Simulation summary

| Compound | Symmetry | Case | Method | Remark | Softest optical mode frequency at q = 0 (negative if unstable) [1/cm] |
|---|---|---|---|---|---|
| titanium monosilicide | Cmmm | - | PET-OMAD-S (machine-learned potential) | - | 182.5 |
| GaIn2N3 | Imm2 | - | DFT (PBEsol) | - | 105.0 |
| magnesium silicon nitride | P3m1 | - | DFT (PBEsol) | - | 202.2 |
| trigonal tellurium | P3_121 | +1% biaxial strain in the (0001) plane | CHGNet 0.3.0 (machine-learned potential) | doubtful: it relaxed to a cell whose proportions differ from the given one's by over 8% | 14.47 |